Crystal & Method & log10 gate leakage [A/cm²] \\
\hline
MOS structure with TiN gate, 1.8 nm HfO2 dielectric and 0.7 nm SiO2 interlayer (1 Ti in the capping plane, 2 N in the O plane) & Tsu-Esaki tunnelling with the PBEsol/HSE06 barrier and PBEsol band mass & -2.41 \\